DFT results

With r²SCAN, we obtain for γ-Au$_5$Zn$_8$ [I$\bar{4}$3m] an Au 5d orbital occupancy per atom of 9.8, a gold 5d band centre (filled states only, Fermi level at zero) of -5.28 eV, a Zn 3d orbital occupancy per atom of 10 and a zinc 3d band centre (filled states only, Fermi level at zero) of -7.87 eV.

With r²SCAN, we obtain for intermetallic ScCo$_4$In [P6$_3$mc] a Sc 3d orbital occupancy per atom of 2.0, a scandium 3d band centre (filled states only, Fermi level at zero) of -2.31 eV, a Co 3d orbital occupancy per atom of 7.8, a cobalt 3d band centre (filled states only, Fermi level at zero) of -2.77 eV, an In 5s orbital occupancy per atom of 1.2 and an indium 5s band centre (filled states only, Fermi level at zero) of -6.85 eV.

With r²SCAN, we obtain for intermetallic Sc$_6$AuAl$_5$ [Cmmm] a Sc 3d orbital occupancy per atom of 1.9, a scandium 3d band centre (filled states only, Fermi level at zero) of -1.96 eV, an Au 5d orbital occupancy per atom of 9.6, a gold 5d band centre (filled states only, Fermi level at zero) of -5.16 eV, an Al 3p orbital occupancy per atom of 2.5 and an aluminum 3p band centre (filled states only, Fermi level at zero) of -2.67 eV.

With r2SCAN+rVV10, we obtain for C$_{24}$H$_{32}$Cl$_2$N$_8$O$_2$Pt [P$\bar{1}$] a C 2p orbital occupancy per atom of 2.8, a C 2p-band center vs. VBM (occupied states) of -5.18 eV, an O 2p orbital occupancy per atom of 4.0, an O 2p-band center vs. VBM (occupied states) of -5.88 eV, a Cl 3p orbital occupancy per atom of 5.5 and a Cl 3p-band center vs. VBM (occupied states) of -2.30 eV.

Calculations on C$_{10}$H$_{11}$NO$_8$Zn [P2$_1$] with r2SCAN+rVV10 yield a N 2p orbital occupancy per atom of 3.7, a N 2p-band center vs. VBM (occupied states) of -5.63 eV, a H 1s orbital occupancy per atom of 0.5, a H 1s-band center vs. VBM (occupied states) of -6.53 eV, a Zn 3d orbital occupancy per atom of 10 and a Zn 3d-band center vs. VBM (occupied states) of -4.49 eV.

With r²SCAN, we obtain for SrZnTi$_2$O$_6$ (strontium zinc titanium oxide) [C2/c] a Zn 3d orbital occupancy per atom of 9.9, a Zn 3d-band center vs. VBM (occupied states) of -4.19 eV, a Ti 3d orbital occupancy per atom of 2.0, a Ti 3d-band center vs. VBM (occupied states) of -2.77 eV, an O 2p orbital occupancy per atom of 5.0 and an O 2p-band center vs. VBM (occupied states) of -2.06 eV.

With r²SCAN, we obtain for Ti$_{10}$Ge$_6$C [P$\bar{3}$1m] a C 2p orbital occupancy per atom of 3.4 and a carbon 2p band centre (filled states only, Fermi level at zero) of -3.35 eV.

With r²SCAN, we obtain for TaFeCoSn [F-43m] a Ta 5d orbital occupancy per atom of 4.1, a tantalum 5d band centre (filled states only, Fermi level at zero) of -2.91 eV, a Fe 3d orbital occupancy per atom of 7.0, an iron 3d band centre (filled states only, Fermi level at zero) of -1.66 eV, a Co 3d orbital occupancy per atom of 7.9 and a cobalt 3d band centre (filled states only, Fermi level at zero) of -2.11 eV.

With r2SCAN+rVV10, we obtain for Sr5Al2Sb6 [Pnma] an Al 3p orbital occupancy per atom of 2.0, a Sb 5s orbital occupancy per atom of 1.7, a Sb 5s-band center vs. VBM (occupied states) of -8.87 eV, a Sb 5p orbital occupancy per atom of 4.3 and a Sb 5p-band center vs. VBM (occupied states) of -1.91 eV.

With r²SCAN, we obtain for LaTiN$_2$ (lanthanum titanium nitride) [P4/nmm] a N 2p orbital occupancy per atom of 4.1 and a nitrogen 2p band centre (filled states only, Fermi level at zero) of -4.36 eV.

Calculations on Ba3Ni2Al2 [Pbcm] with r²SCAN yield a Ba 5p orbital occupancy per atom of 5.9, a barium 5p band centre (filled states only, Fermi level at zero) of -13.91 eV, a Ni 3d orbital occupancy per atom of 9.0, a nickel 3d band centre (filled states only, Fermi level at zero) of -1.45 eV, an Al 3p orbital occupancy per atom of 2.9 and an aluminum 3p band centre (filled states only, Fermi level at zero) of -1.51 eV.

With r2SCAN+U, we obtain for CaLa2Mn3O9 [P-3c1] a La 5d orbital occupancy per atom of 1.2, a lanthanum 5d band centre (filled states only, Fermi level at zero) of -4.24 eV, a La 4f orbital occupancy per atom of 0.2, a lanthanum 4f band centre (filled states only, Fermi level at zero) of -3.31 eV, a Mn 3d orbital occupancy per atom of 4.9 and a manganese 3d band centre (filled states only, Fermi level at zero) of -4.55 eV.

With r²SCAN, we obtain for InNb$_4$S$_8$ (indium niobium sulfide) [P6$_3$/mmc] an In 5s orbital occupancy per atom of 1.0, an indium 5s band centre (filled states only, Fermi level at zero) of -7.05 eV, an In 5p orbital occupancy per atom of 1.5, a Nb 4d orbital occupancy per atom of 4.1, a S 3p orbital occupancy per atom of 4.4 and a sulfur 3p band centre (filled states only, Fermi level at zero) of -3.69 eV.

Calculations on Sr$_8$Ag$_2$Si (strontium silver silicide) [Cm] with r²SCAN yield an Ag 4d orbital occupancy per atom of 9.9, a silver 4d band centre (filled states only, Fermi level at zero) of -4.92 eV, a Si 3p orbital occupancy per atom of 4.4 and a silicon 3p band centre (filled states only, Fermi level at zero) of -1.45 eV.

Calculations on PuHCl$_6$ [C2/c] with r2SCAN+rVV10 yield a Pu 6d orbital occupancy per atom of 2.4, a Pu 5f orbital occupancy per atom of 4.9, a Pu 5f-band center vs. VBM (occupied states) of -1.27 eV, a H 1s orbital occupancy per atom of 0.5, a H 1s-band center vs. VBM (occupied states) of -5.46 eV and a Cl 3p orbital occupancy per atom of 5.2.

With r2SCAN+rVV10, we obtain for NaLaSeS [R3m] a La 5d orbital occupancy per atom of 1.8, a La 4f orbital occupancy per atom of 0.2, a La 4f-band center vs. VBM (occupied states) of -0.71 eV, a Se 4p orbital occupancy per atom of 4.9, a Se 4p-band center vs. VBM (occupied states) of -0.96 eV and a S 3p orbital occupancy per atom of 4.9.

With r²SCAN, we obtain for intermetallic BaAg$_2$ZnGa [Imm2] a Ga 4s orbital occupancy per atom of 1.6, a gallium 4s band centre (filled states only, Fermi level at zero) of -5.82 eV, a Ga 4p orbital occupancy per atom of 2.9 and a gallium 4p band centre (filled states only, Fermi level at zero) of -2.09 eV.

Calculations on Pd$_2$SnGe (palladium tin germanide) [Pmn2$_1$] with r²SCAN yield a Ge 4s orbital occupancy per atom of 1.5, a germanium 4s band centre (filled states only, Fermi level at zero) of -8.83 eV, a Ge 4p orbital occupancy per atom of 2.6 and a germanium 4p band centre (filled states only, Fermi level at zero) of -3.82 eV.

Calculations on Pb$_2$As$_3$O$_6$Br [P2$_1$/m] with r²SCAN yield a Pb 6s orbital occupancy per atom of 1.9, a Pb 6s-band center vs. VBM (occupied states) of -5.63 eV, a Pb 6p orbital occupancy per atom of 1.0, a Pb 6p-band center vs. VBM (occupied states) of -2.86 eV, an As 4s orbital occupancy per atom of 1.4 and an As 4s-band center vs. VBM (occupied states) of -7.07 eV.

Calculations on Cu2NdGe2 [I4/mmm, tetragonal] with r²SCAN yield a Ge 4p orbital occupancy per atom of 3.2 and a germanium 4p band centre (filled states only, Fermi level at zero) of -3.36 eV.

With r²SCAN, we obtain for PdTi6N4 [Cmcm] a Pd 4d orbital occupancy per atom of 9.1, a palladium 4d band centre (filled states only, Fermi level at zero) of -4.17 eV, a Ti 3d orbital occupancy per atom of 2.6, a titanium 3d band centre (filled states only, Fermi level at zero) of -2.96 eV, a N 2p orbital occupancy per atom of 4.2 and a nitrogen 2p band centre (filled states only, Fermi level at zero) of -5.43 eV.

With r²SCAN, we obtain for intermetallic CoRh$_4$Ir$_5$ [P4/mmm] a Co 3d orbital occupancy per atom of 7.6, a cobalt 3d band centre (filled states only, Fermi level at zero) of -2.84 eV, a Rh 4d orbital occupancy per atom of 8.1, a rhodium 4d band centre (filled states only, Fermi level at zero) of -3.41 eV, an Ir 5d orbital occupancy per atom of 7.9 and an iridium 5d band centre (filled states only, Fermi level at zero) of -3.67 eV.

Calculations on KTlSrCl$_6$ (potassium thallium strontium chloride) [P$\bar{3}$1c] with r2SCAN+rVV10 yield a K 3p orbital occupancy per atom of 6.0, a K 3p-band center vs. VBM (occupied states) of -10.84 eV, a Tl 6s orbital occupancy per atom of 1.0, a Tl 6s-band center vs. VBM (occupied states) of -5.30 eV, a Tl 6p orbital occupancy per atom of 1.3 and a Cl 3p orbital occupancy per atom of 5.6.

Calculations on IrCu2Ga8 [C2/m] with r²SCAN yield a Ga 4p orbital occupancy per atom of 2.1 and a gallium 4p band centre (filled states only, Fermi level at zero) of -4.23 eV.

With r²SCAN, we obtain for ScPd2Ga2 [Pmmn] a Ga 4p orbital occupancy per atom of 2.3 and a gallium 4p band centre (filled states only, Fermi level at zero) of -3.30 eV.

With r²SCAN, we obtain for K$_3$NbO(AsO$_4$)$_2$ [Pnma] a K 3p orbital occupancy per atom of 6.0, a K 3p-band center vs. VBM (occupied states) of -11.03 eV, a Nb 4d orbital occupancy per atom of 2.6, a Nb 4d-band center vs. VBM (occupied states) of -3.48 eV, an As 4s orbital occupancy per atom of 0.5 and an As 4s-band center vs. VBM (occupied states) of -8.06 eV.

With r²SCAN, we obtain for intermetallic Sr$_5$Ag$_2$Au [I4/mcm] an Ag 4d orbital occupancy per atom of 9.9, a silver 4d band centre (filled states only, Fermi level at zero) of -5.10 eV, an Au 5d orbital occupancy per atom of 9.9 and a gold 5d band centre (filled states only, Fermi level at zero) of -4.31 eV.

Calculations on Tl$_2$MnHf$_2$S$_6$ (thallium manganese hafnium sulfide) [C2/m] with r²SCAN yield a Tl 6s orbital occupancy per atom of 1.9, a Tl 6s-band center vs. VBM (occupied states) of -4.64 eV, a Tl 6p orbital occupancy per atom of 0.9, a Mn 3d orbital occupancy per atom of 5.3, a Mn 3d-band center vs. VBM (occupied states) of -2.61 eV and a Hf 5d orbital occupancy per atom of 2.6.

Calculations on intermetallic Cu$_6$Zn$_3$Ga$_2$ [C2/m] with r²SCAN yield a Ga 4p orbital occupancy per atom of 3.1 and a gallium 4p band centre (filled states only, Fermi level at zero) of -3.86 eV.

With r²SCAN, we obtain for GaTi4Se8 [R-3m] a Ga 4s orbital occupancy per atom of 1.6, a gallium 4s band centre (filled states only, Fermi level at zero) of -4.73 eV, a Ga 4p orbital occupancy per atom of 1.3, a Ti 3d orbital occupancy per atom of 2.7, a titanium 3d band centre (filled states only, Fermi level at zero) of -3.01 eV and a Se 4p orbital occupancy per atom of 4.5.

With r2SCAN+rVV10, we obtain for PaOBrCl [R3m] a Br 4p orbital occupancy per atom of 5.2, a bromine 4p band centre (filled states only, Fermi level at zero) of -4.06 eV, a Cl 3p orbital occupancy per atom of 5.3 and a chlorine 3p band centre (filled states only, Fermi level at zero) of -4.72 eV.

With r²SCAN, we obtain for intermetallic Ti$_3$MoCo$_2$ [P4/mmm] a Ti 3d orbital occupancy per atom of 2.9, a titanium 3d band centre (filled states only, Fermi level at zero) of -2.01 eV, a Mo 4d orbital occupancy per atom of 5.6, a molybdenum 4d band centre (filled states only, Fermi level at zero) of -1.93 eV, a Co 3d orbital occupancy per atom of 7.8 and a cobalt 3d band centre (filled states only, Fermi level at zero) of -2.44 eV.